formula & symmetry & theory & remark & result \\
\hline
CoNiRh & Imm2 & r²SCAN & - & free-carrier plasma frequency 6.03 eV; rms band velocity at the Fermi level 4.14 ×10⁵ m/s; electrical resistivity times electron MFP 7.25 ×10⁻¹⁶ Ω m²; lowest plasma frequency ω$_{p}$ 5.50 eV; highest plasma frequency ω$_{p}$ in any direction 6.76 eV; resistivity–mean free path product along the best axis 5.49 ×10⁻¹⁶ Ω m² \\
CaTi2IrO8 & Cmmm & r2SCAN shifted to the HSE06 gap & - & n(0) 3.16; high-frequency dielectric constant 9.97; n at 589 nm 3.26; birefringence Δn at long wavelengths 0.870; 589 nm birefringence 1.386; photon energy hν at the 1 per micron onset of direct absorption 1.39 eV \\
FeRh$_{2}$O$_{6}$ & P-31m & r2SCAN+U & - & bulk modulus K 190 GPa \\
Cu2AuGa & I-4m2 & r²SCAN & - & minimum Cu–Au interatomic distance 2.68 Å; minimum Cu–Ga interatomic distance 2.68 Å \\
zinkosite (zinc sulphate) & - & GW (G0W0@r2SCAN) & - & computed min. direct gap 7.63 eV; Z factor at the valence band edge 0.81; CBM quasiparticle weight Z 0.86; computed E$_{g}$ (with SOC) 7.54 eV; computed minimum direct band gap with spin-orbit coupling 7.63 eV \\
Sc5Si2As & I4/mcm & r²SCAN & - & magnetization M 0.3 μB per atom \\
RbAlS$_{3}$ & Cc & HSE06 & - & computed band gap 3.5 eV \\
K$_{2}$Ba$_{2}$O$_{3}$ & C2/m & r2SCAN+rVV10 & - & minimum Ba–O interatomic distance 2.52 Å; minimum K–O interatomic distance 2.69 Å \\
C$_{9}$H$_{17}$NO$_{4}$ & P2$_{1}$ & r2SCAN+rVV10 & - & zz component of the N electric-field-gradient tensor in its principal axis system -9.39 ×10²¹ V/m²; EFG asymmetry parameter η at the N site 0.02; N quadrupolar coupling magnitude 4.64 MHz; highest NQR transition frequency for N 3.50 MHz \\
BaTiTeO6 & P-31c & r²SCAN & - & average electron effective mass 1.20 m_0 \\
Ni$_{6}$GaSe$_{2}$ & I4mm & r²SCAN & - & saturation magnetisation μ_0M_s 0.027 T; Fermi-level spin polarization -13 % \\
Y$_{2}$MgMnC & P4/mmm & r²SCAN & - & minimum Mn–C interatomic distance 1.98 Å; minimum Y–C interatomic distance 2.53 Å; minimum Y–Mg interatomic distance 3.22 Å \\
Ba$_{2}$SrBiO$_{6}$ & R-3 & r²SCAN & - & computed E$_{g}$ (with SOC) 0.00 eV \\
La$_{4}$SnBi$_{2}$Se & P2/m & r2SCAN+rVV10 & - & imaginary part of the dielectric constant due to interband transitions at 3 eV 11; imaginary part of the dielectric constant due to interband transitions at 5 eV 8.1 \\
La$_{3}$Hg$_{2}$ & I4/mmm & r²SCAN & - & average Bader charge of La 0.95 e; average Bader charge of Hg -1.41 e \\
Zr$_{2}$PtGa$_{2}$ & P4/mbm & r²SCAN & metallic, and in good metals electrons carry most of the heat & Pugh's ductility index (B/G) 1.99; longitudinal elastic wave velocity (v$_{l}$) 5.12 km s⁻¹; transverse elastic wave velocity v$_{t}$ 2.81 km s⁻¹; average speed of sound 3.13 km s⁻¹; θ$_{D}$ 357 K; κ$_{L}$,min 0.87 W/m-K \\
LiCrV(P$_{2}$O$_{7}$)$_{2}$ & P1 & r2SCAN+U & - & average Bader charge of Li 0.92 e; average Bader charge of Cr 2.02 e; average Bader charge of V 2.34 e; average Bader charge of P 3.89 e; average Bader charge of O -1.49 e \\
C$_{7}$H$_{6}$N$_{4}$NiS$_{2}$ & P2$_{1}$/c & r2SCAN+rVV10 & - & Pugh's ductility index (B/G) 2.69; longitudinal elastic wave velocity (v$_{l}$) 4.03 km s⁻¹; transverse elastic wave velocity v$_{t}$ 2.01 km s⁻¹; average speed of sound 2.25 km s⁻¹; θ$_{D}$ 284 K; κ$_{L}$,min 0.80 W/m-K \\
ordered AlSb$_{0.5}$P$_{0.5}$ & P-4m2 & r2SCAN+rVV10 shifted to the HSE06 gap & - & n(0) 2.96; high-frequency dielectric constant 8.77; n at 589 nm 3.28; birefringence Δn at long wavelengths 0.060; 589 nm birefringence 0.039; photon energy hν at the 1 per micron onset of direct absorption 2.03 eV \\
HfNiSi$_{3}$ & Cmmm & r²SCAN & - & bare Drude plasma energy 3.49 eV; minimum unscreened ħω_p over polarizations 2.28 eV; position of the lowest plasmon resonance 19.21 eV; solar absorptance α$_{s}$ (opaque) 43 %; luminous transmittance of a 10 nm thick film 21 %; width of the hyperbolic region 0.00 eV \\
Mg3CdCl8 & R-3m & r2SCAN+rVV10 & - & enthalpy of formation -2.0 eV per atom \\
C$_{18}$H$_{32}$CuN$_{2}$O$_{16}$ & P-1 & r2SCAN+rVV10 & - & energy above the hull (EAH) 119 meV/atom; cohesive energy 4.59 eV per atom; crystal density 1.72 g/cm³ \\
La$_{2}$CdO$_{2}$S$_{2}$ & P4$_{2}$/nmc & r²SCAN & - & effective mass of holes in the a–b plane 0.98 m_0; effective mass of holes in the c direction 3.6 m_0 \\
Zr$_{4}$CuAl & P4/mcc & r²SCAN & - & saturation magnetisation μ_0M_s 0.053 T; Fermi-level spin polarization -4 % \\